[PBEsol] LuInGa2O6 [P-3m1]: B_0 = 187 GPa
[WC] B2 FeRh [Pm-3m]: B_0 = 222 GPa
[PBE] ordered Ga0.5Al0.5N [P3m1], at the lattice parameters of InAlN2: B_0 = 81 GPa
[SevenNet-0+D3(BJ) (machine-learned potential)] TiSiO4 [P2]: B_0 = 16 GPa
[PET-MAD-S 1.6 (machine-learned potential)] Y5InN6 [P2/m]: B_0 = 156 GPa
[GFN1-xTB (tight binding)] face-centered cubic Ti: B_0 = 155 GPa; vs observed: Ti (P63/mmc): bulk modulus = 108 GPa (polycrystal, 293 K)
[LDA] ScInN2 [P4/mmm]: B_0 = 203 GPa
[PET-OMAD-S (machine-learned potential)] InB5P6 [Cm]: B_0 = 136 GPa
[PET-OMat-S (machine-learned potential)] In4Ga3P7 [R3m]: B_0 = 64 GPa
[PET-OMAD-S (machine-learned potential)] Nb3CN2 [C2/m]: B_0 = 288 GPa
[PET-OMat-S (machine-learned potential)] Ir3Ni5 [Cmm2]: B_0 = 243 GPa
[r²SCAN] In3BP2As2 [R3m]: B_0 = 70 GPa
[PET-OMAD-S+D3(BJ) (machine-learned potential)] InAl3Sb2As2 [C2]: B_0 = 59 GPa
[PET-OMat-S (machine-learned potential)] ScCuSTe [Pmm2]: B_0 = 35 GPa
[PET-OMAD-S (machine-learned potential)] ordered Zr0.25Ti0.75Si [Pmmm]: B_0 = 127 GPa
[SevenNet-0 (machine-learned potential)] HfNbSi2O8 [I-4]: B_0 = 224 GPa
[PET-OMat-S (machine-learned potential)] Pt3Co5Si8 [Cm]: B_0 = 183 GPa
[EAM (force field)] Fe3CoNi8 [Pmmm]: B_0 = 159 GPa
[SevenNet-0 (machine-learned potential)] NbSiC2 [P6_3mc]: B_0 = 194 GPa
[CHGNet 0.3.0 (machine-learned potential)] ordered Cd0.75Zn0.25Te [P-43m]: B_0 = 34 GPa
[Stillinger-Weber (force field)] Hg3S2Se [P3m1]: B_0 = 62 GPa
[LAK] diamond-cubic Ge: B_0 = 63 GPa; vs observed: bulk modulus = 75 GPa (diamond, single crystal, adiabatic)
[LDA] SOD-MgO: B_0 = 105 GPa; vs observed: MgO (periclase, Fm-3m): bulk modulus = 162.8 GPa (298 K, adiabatic, Voigt-Reuss-Hill average)
[GFN1-xTB (tight binding)] ordered InP0.6As0.4 [I-4m2]: B_0 = 62 GPa